DFT results

Task: estimate the DFT (r2SCAN) result for a Zn atom (bonded to 4 O; 2.97 Å from the defect) at an O vacancy (charge +2; the missing O was bonded to 1 In and 2 Ga; nearest metals Ga at 2.1 Å, In at 2.2 Å, Ga at 2.4 Å, Zn at 3.0 Å and Ga at 3.0 Å) in amorphous InGaZnO4 generated with a cooling rate of 270 K/ps (remark: such values missed their lab check; a learned potential made the glass; includes a lasting rearrangement of the glass).
Answer: quadrupole coupling C_Q of ⁶⁷Zn 9.7 MHz and field-gradient asymmetry η 0.81